{"formula": "In2V3Cl8", "sg": "P63mc", "xc": "r2SCAN+rVV10", "bulk modulus [GPa]": 14}